DFT results

B3LYP-D4/C-PCM with 12 explicit outer waters predicts that [Au(CH4N2S)(H2O)]+ in water (linear, singlet, ligand bound by 1 S; ligand, in any protonation state: thiourea) has a mean Au–S_ligand bond distance of 2.293 Å, an average Au–O_w bond distance of 2.104 Å, a number of solute–H···OH₂ hydrogen bonds to the outer waters of 5 and a hydrogen-bond number N_HB (donor: outer waters, acceptor: solute) of 1.